Crystal; Space group; System; Functional; Remark; CBM effective mass [mₑ]
zincblende aluminum monophosphide; F4̄3m, cubic; strained +2.25% in shear between [110] and [001]; r2SCAN meta-GGA; doubtful; 0.32
ordered Ga₁.₅Al₀.₅O₃; Cm, monoclinic; +1% [010] uniaxial strain; DFT (PBEsol); -; 0.27
double perovskite strontium magnesium tungstate; I4/m, tetragonal; biaxially strained by -3.6% in the (001) plane, cell otherwise fixed; DFT-LDA; doubtful; 1.16
Ta2O5; Cm; -; WC; -; 2.51
In₂GaAlO₆; R3, rhombohedral; -1.6% equibiaxial strain in (0001); DFT (PBE); -; 0.22
WMoS₂Se₂; P6̄m2, hexagonal; -; PBE+D3(BJ); -; 0.50
ordered Sn₀.₅Ge₀.₅C₇; Amm2, orthorhombic; -; GFN1-xTB (tight binding); -; 0.67
Al₃PAs₂; P3m1, trigonal; -; PBE+D3(BJ); -; 0.33
LaLuAl₂O₆; R32, rhombohedral; -1.2% equibiaxial strain in (0001); r2SCAN meta-GGA; -; 1.36
lead zirconate titanate 50/50 (Pb₂ZrTiO₆); Pmm2, orthorhombic; -; WC; doubtful; 0.97
ordered Mg₀.₄Zn₀.₆O; I4̄m2, tetragonal; uniaxially strained by +1.5% along [001], zero transverse strain; DFT (PBEsol); doubtful: the differences between the cells may be largely numerical noise or rounding; 0.23
zinc-blende SiGe; F-43m; -; SCAN; -; 0.27
dialuminum trisulfide (Al₂S₃); Cc, monoclinic; -; DFT (PBEsol); doubtful; 0.29
KScZr₂O₆; Amm2, orthorhombic; -; PBE+U; -; 1.52
B₂PN; -; nanosheet, uniaxial ε = -0.8% along the shortest lattice translation; LAK; doubtful: the differences between the cells may be largely numerical noise or rounding; 0.60
Cs₂SnPbCl₆; P4/mmm, tetragonal; -1% equibiaxial strain in (001); DFT (PBE); -; 0.22